Simulation summary

compound; case; method; remark; gallium-71 quadrupolar coupling C_Q [MHz]; asymmetry ηQ of the quadrupole coupling tensor
a-InGaZnO4 (cooling rate 3 K/ps); Ga atom (bonded to 4 O at 1.80 to 1.85 Å), defect-free, quenched sample 4; r²SCAN; "such values missed their lab check; a learned potential made the glass"; 10.8; 0.87